DFT results

We ran r²SCAN on SrCa2Zn9 in R-3m and found that its K0 is 59 GPa.
When Zn2BaSb2 in P-3m1 is calculated with PET-OMAD-S (machine-learned potential), the K0 is 46 GPa.
When Co4PtNi in P6/mmm is calculated with EAM (force field), the K0 is 207 GPa.
We ran PET-OMat-S (machine-learned potential) on AgVZr in P4/nmm and found that its K0 is 100 GPa.
We ran HISS on Al3Au3SeS5 in Cm and found that its K0 is 88 GPa.
We ran PBEsol on Rh8Cr in I4/mmm and found that its K0 is 295 GPa.
When P2WO8 in P-3m1 is calculated with rVV10, the K0 is 80 GPa.
We ran PBEsol on Zn2Au2La in I4/mmm and found that its K0 is 97 GPa.
When Ni8N in Fm-3m is calculated with MACE-MPA-0 (machine-learned potential), the K0 is 222 GPa.
We ran HSE06 on lutetium monosilicide in P21/m and found that its K0 is 100 GPa.
We ran r2SCAN+D3(BJ) on ZrSiS4 in P2/m and found that its K0 is 39 GPa.
We ran PET-OMAD-S (machine-learned potential) on AuV6 in R-3 and found that its K0 is 180 GPa.
When WRu5Si4 in P4/mmm is calculated with HSE06, the K0 is 306 GPa.
We ran PET-MAD-S 1.6 (machine-learned potential) on BiNb12Sb3 in Fm-3 and found that its K0 is 150 GPa.
When AlGaS3 in R3c is calculated with PET-OMat-S (machine-learned potential), the K0 is 89 GPa.
When PoSbBr in P3m1 is calculated with LDA, the K0 is 36 GPa.